Calculations on ZrWCu6 [Pmm2] with MACE-MPA-0 (machine-learned potential) yield an E_f of 0.11 eV per atom.
With PBE+D3(BJ), we obtain for trigonal ordered MoS1.5Se0.5 [#156] an E_f of -0.93 eV per atom.
With GGA-PBE, we obtain for monoclinic tungsten tantalum silicide W2TaSi6 [#12] an E_f of -0.36 eV per atom.
Calculations on Pt3S2Se4 [C2/m] (C2/m order with 44% unlike pairs) with optB88-vdW (remark: doubtful: it includes the strain energy of another functional's geometry) yield an E_f of -0.39 eV per atom.
Calculations on hexagonal calcium copper phosphide CaCuP [#194] with r2SCAN meta-GGA (remark: doubtful: it includes the strain energy of another functional's geometry) yield an E_f of -0.99 eV per atom.
With PET-OMat-S (machine-learned potential), we obtain for AgCuAuSn [F-43m] an E_f of 0.04 eV per atom.
With GGA-PBEsol, we obtain for rhombohedral magnesium zinc oxide Mg5Zn2O7 [#166] an E_f of -2.41 eV per atom.
Calculations on orthorhombic tantalum niobium nitride TaNb2N3 [#71] with PET-MAD-S 1.6 (machine-learned potential) yield an E_f of -1.14 eV per atom.
Calculations on monoclinic niobium tungsten tantalum silicide NbW2TaSi5 [#8] with SCAN (remark: doubtful: it includes the strain energy of another functional's geometry) yield an E_f of -0.19 eV per atom.
Calculations on In3GaP3Sb [Pm] with PET-OMAD-S (machine-learned potential) yield an E_f of -0.15 eV per atom.
Calculations on PdPt2NiSi4 [Pm] with GGA-PBEsol yield an E_f of -0.67 eV per atom.
Calculations on rhombohedral ZnCdSeTe [#160] with DFT-LDA yield an E_f of -0.42 eV per atom.
Calculations on monoclinic hafnium tantalum silicide HfTa3Si4 [#6] with DFT-LDA yield an E_f of -0.56 eV per atom.
With DFT-LDA, we obtain for In3Al3N2Sb4 [P3m1] (remark: doubtful: it includes the strain energy of another functional's geometry) an E_f of -0.05 eV per atom.
Calculations on orthorhombic lanthanum yttrium scandium oxide La2YScO6 [#38] with MACE-MPA-0 (machine-learned potential) yield an E_f of -3.62 eV per atom.
Calculations on GaAlNAs [P3m1] with GGA-PBEsol yield an E_f of -0.26 eV per atom.